First-principles data

When CaCP2 (space group R-3m, No. 166) is calculated with DFT (PBEsol), the elastic constant C44 is -1.88 GPa. When CrCo5 (space group P4/mmm, No. 123) is calculated with MACE-MPA-0 (machine-learned potential), the elastic constant C44 is 142.0 GPa, the Poisson's ratio (Hill average) is 0.292, the longitudinal speed of sound in a polycrystal is 6.260 km/s, the transverse speed of sound in a polycrystal is 3.395 km/s and the elastic Debye temperature is 509.8 K. We ran MACE-MPA-0 (machine-learned potential) on Pd2AuZn6 (space group P-62m, No. 189) and found that its elastic constant C44 is 19.00 GPa, its Poisson's ratio (Hill average) is 0.397, its longitudinal speed of sound in a polycrystal is 3.680 km/s, its transverse speed of sound in a polycrystal is 1.524 km/s and its elastic Debye temperature is 206.4 K. When Sc6TaO12 (space group R-3, No. 148) is calculated with DFT (PBEsol), the elastic constant C44 is 69.83 GPa, the Poisson's ratio (Hill average) is 0.322, the longitudinal speed of sound in a polycrystal is 7.215 km/s, the transverse speed of sound in a polycrystal is 3.699 km/s and the elastic Debye temperature is 550.3 K.